Simulation summary

With r2SCAN+rVV10, we obtain for single Hf atom on freestanding pristine monolayer 1T-TiS$_{2}$ (at the transition state for passing through) (remark: the spin state depends on the k-mesh) a μ_Hf (Hirshfeld) of 0.09 Bohr magnetons and a total spin magnetic moment of 0.87 Bohr magnetons.
With r2SCAN molecular dynamics, we obtain for one impact of a neutral 25 eV Ne atom on clean monoclinic HfO$_{2}$($\bar{1}$11) surface (incident along the normal, aimed at a point 0.1 Å from the highest Hf atom, on a line that passes 1.69 Å from O at the top and 0.10 Å from Hf 0.9 Å below the top, slab at 0 K, depths below the host's highest atom, negative above it) (remark: one trajectory, not a mean) a projectile d$_{NN}$ (t = 27.3 fs) of 2.15 Å, a projectile d$_{NN}$ (t = 32.5 fs) of 2.82 Å and a projectile d$_{NN}$ (t = 37.7 fs) of 3.27 Å.
With HSE06, we obtain for Fe on Sn's site in alpha-SnO (space group P4/nmm) (remark: this method missed its lab check) an only thermodynamically stable charge state of 0.00 e.
With r2SCAN+rVV10, we obtain for tBuCOOH adsorbed on bare Ru(0001) (coverage 0.99 per nm², intact) a slab deformation energy of 0.05 eV, an adsorbate strain energy (distortion/interaction analysis) of 0.14 eV, an adsorbate-surface interaction energy relative to the deformed fragments of -1.46 eV and an adsorption energy contribution from nonlocal vdW correlation of -0.44 eV.
Calculations on gaseous CrCl (name: chromium monochloride) with PBE0-D3(BJ)//ωB97X-D3(BJ) (remark: not checked against measurements; a ground state's spin is unsure) yield an adiabatic electron affinity E$_{ea}$ of 1.13 eV and a negative-ion vertical detachment energy of 1.33 eV.
With r2SCAN+rVV10//rev-vdW-DF2, we obtain for HgBr$_{2}$(cr) (molecular crystal, space group Cmc21, 2 formula units per primitive cell) (remark: the same calculation in rev-vdW-DF2 missed its lab check on differences between like compounds; melting and decomposition are ignored) a common logarithm of the equilibrium vapor pressure in Pa at 25 °C of -2.7, a common logarithm of the equilibrium vapor pressure in Pa at 75 °C of -0.5, a common logarithm of the equilibrium vapor pressure in Pa at 125 °C of 1.2, a common logarithm of the equilibrium vapor pressure in Pa at 175 °C of 2.4 and a T$_{sub}$ at a vapor pressure of 1 Torr of 435 K.
Calculations on the gas-phase reaction InMe2(StBu) → InMe2 + StBu with a collision-limit estimate on r2SCAN-D4//PBE0-D3(BJ) (remark: not checked against measurements) yield a common logarithm of an upper bound on the high-pressure-limit rate constant in s⁻¹ at 200 °C of -13.7, a common logarithm of an upper bound on the high-pressure-limit rate constant in s⁻¹ at 300 °C of -7.9 and a common logarithm of an upper bound on the high-pressure-limit rate constant in s⁻¹ at 400 °C of -3.8.
With RPBE + defect scattering theory, we obtain for a substitutional Sb atom ($\mathrm{Sb_{Ir}}$) in cubic Ir (iridium) (space group Fm$\bar{3}$m) a specific residual resistivity (dilute limit) of 4.27 μΩ cm per at.%.